Calculated properties

Crystal & Space group & Case & Functional & Remark & Result \\
\hline
rutile TiO2 & P42/mnm & interstitial Cr, with the pure elements as reservoirs & rev-vdW-DF2 with HSE06 band edges & a lower state may be missing; not checked against measurements & formation energy with Fermi level in mid gap -2.79 eV; most stable charge with Fermi level in mid gap 3 e \\
amorphous In-Ga-Zn-O (In:Ga:Zn = 3:1:1) & - & O atom (bonded to 1 In and 2 Ga at 1.83 to 2.16 Å), defect-free, melt-quenched sample 1 & r²SCAN with semicore states & such values missed their lab check; a learned potential made the glass & quadrupole coupling C_Q of ¹⁷O 5.23 MHz \\